DFT results

## PdTl (P6₃/mmc), (11-20) face
r²SCAN results
adsorption energy of whole H2O in r2SCAN: -0.40 eV

## Ta₆Nb₃Te₂S₃ (P2₁/m), (001) face
r²SCAN results
adsorption energy of whole H2O in r2SCAN: -0.72 eV

## Pb₄InTe₅ (C2/m), (101) face
r²SCAN results
adsorption energy of whole H2O in r2SCAN: -0.38 eV

## Hf₃TiN (C2/m), (20-1) face
r²SCAN results
adsorption energy of whole H2O in r2SCAN: -1.19 eV

## L12 Ni3Pt (Pm-3m), (111) surface
r²SCAN results
adsorption energy of whole H2O in r2SCAN: -0.43 eV

## Hf3FeN (Cmcm), (130) surface
r²SCAN results
adsorption energy of whole H2O in r2SCAN: -0.86 eV

## Zr₃Al (Pm-3m), (111) face
r²SCAN results
adsorption energy of whole H2O in r2SCAN: -0.85 eV

## ZrNi₃Si₂ (C2/m), (100) face
r²SCAN results
adsorption energy of whole H2O in r2SCAN: -1.16 eV

## FeIr₃Al₄ (P4/mmm), (110) face
r²SCAN results
adsorption energy of whole H2O in r2SCAN: -0.76 eV

## TiTaOs₂ (Fm-3m), (110) face
r²SCAN results
adsorption energy of whole H2O in r2SCAN: -1.04 eV

## Fe₃Co (P4/mmm), (100) face
r²SCAN results
adsorption energy of whole H2O in r2SCAN: -0.45 eV

## antiperovskite Ti₃InN, (100) face
r²SCAN results
adsorption energy of whole H2O in r2SCAN: -0.65 eV

## Rh₂VSn (I4/mmm), (112) face
r²SCAN results
adsorption energy of whole H2O in r2SCAN: -0.81 eV

## Hf5CN4 (R-3m), (10-110) surface
r²SCAN results
adsorption energy of whole H2O in r2SCAN: -0.77 eV

## Ba₈Bi₄O₃ (I4/mmm), (001) face
r²SCAN results
adsorption energy of whole H2O in r2SCAN: -0.62 eV

## Pd₁₂Au₆Sn (R-3), (0001) face
r²SCAN results
adsorption energy of whole H2O in r2SCAN: -0.43 eV